Computed values

At the DD-r2SCAN level, Fe on Hf's site in monoclinic HfO2 (P21/c) (net spin 5 μB at charge +1 and 4 μB at charge 0) (remark: the spin is unsure; a lower electronic state was found; from an extrapolated curve; such values missed their lab check) shows a relaxation energy in charge state +1, from the equilibrium geometry of charge state 0 of 1.26 eV and an electron–phonon coupling strength (Huang–Rhys factor) in charge state +1, from the geometry of charge state 0 of 39.
At the harmonic transition-state theory on rev-vdW-DF2 level, CH2C(C)CCHCHC(C)CCHO* → CCHCHC(C)CCHO* + CH2CC* on Ru(0001) (remark: this method missed its lab check on barriers) shows a base-10 logarithm of the forward reaction rate constant in s⁻¹ at 200 °C of 6.1, a base-10 logarithm of the forward reaction rate constant in s⁻¹ at 300 °C of 7.4, a base-10 logarithm of the forward reaction rate constant in s⁻¹ at 400 °C of 8.4 and a 300 °C reverse rate constant per site at unit coverages, log10(k/s⁻¹) of 3.8.
According to transition-state theory on HSE06-D3(BJ)//r2SCAN+rVV10 with a CCSD(T) cluster correction, the etch step (*O)3Si(CH3) + HF(g) + H2O(g) → (*O)2SiF(CH3) + *OH + H2O(g) (HF breaking the Si-O back bond, with H2O as the proton's relay) on (101) surface of α-cristobalite SiO2 with a single-silanol density of 4.9 nm⁻² (simulation cell of 1.63 nm²) (remark: r2SCAN+rVV10 missed its lab check on barriers; the products lie above the transition state) has a log10 of the rate constant in s⁻¹ for reaction from the adsorbed state at 25 °C of -15.6, a log10 of the rate constant in s⁻¹ for reaction from the adsorbed state at 250 °C of -3.5 and a log10 of the rate constant in s⁻¹ for reaction from the adsorbed state at 600 °C of 2.9.
According to r2SCAN meta-GGA, an O atom (bonded to 2 In, 1 Ga and 1 Zn; 3.11 Å from the defect) at an O vacancy holding two H (charge +2; as one H on metal and a hydroxyl; the missing O was bonded to 2 In, 1 Ga and 1 Zn; nearest metals Ga at 2.0 Å, In at 2.2 Å, Zn at 2.5 Å, In at 2.5 Å and Zn at 3.2 Å) in InGaZnO4 in the amorphous state (remark: not checked against measurements; a learned potential made the glass; without the cell's charged background, about 0.2 eV higher per unit of positive charge; with the core hole its sign may differ) has an O 1s binding energy shift in the initial-state approximation, relative to the O mean in the pristine film of 0.67 eV and an initial-state contribution to the O 1s binding energy shift, referenced to the same atom with no defect present of 0.09 eV.
At the HSE06 + Boltzmann transport with a constant mean free path level, PdHg (P213) (at the r2SCAN equilibrium geometry) (remark: the same calculation in r2SCAN missed its lab check) shows an apparent carrier density 1/(e·abs(⟨RH⟩)) at 295 K of 6.33 ×10²² cm⁻³ and a μH/λ at 295 K (mean free path λ in nm) of 0.753 cm²/(V s).
According to GGA-PBEsol, wurtzite-type Al0.67Sc0.33N with magnesium substituted on 4.17% and silicon on 4.17% of the cation sites (no applied stress, one SQS realization with cell contents Al28Sc16Si2Mg2N48) (remark: not checked against measurements) has a unit-cell parameter a of 3.269 angstrom and a c of 4.990 angstrom.
According to r2SCAN+rVV10 on rescaled rev-vdW-DF2 geometries, inward diffusion of N at the Ta(110) surface (1.6 N atoms/nm², from its most stable site up to 2.15 Å deep to that 2.15 to 4.3 Å deep) has an Ea (overall, without ZPE) of 1.73 eV.
At the GGA-PBEsol level, the band of the twist of SiH2 bonded to two Si (2 modes per cell) at the reacting site before the step H* + H* → H2(g) (with both atoms from the first of two neighbouring top atoms that aren't dimerised (SiH-H and SiH-H); each site atom also has an outer H) on hydrogen-covered 2×1 silicon (001) surface (in-plane cell area of 2.4 nm²) shows an ω_harm (intensity-weighted mean) of 577 cm-1.